Compound & Space group & Method & Remark & Electron-phonon coupling constant λ & Electrons' mean free path at 300 K [nm] \\
\hline
ordered BaSi$_{0.5}$Ge$_{0.5}$ & Amm2, no. 38 & r2SCAN meta-GGA & doubtful & 0.165 & 10.86 \\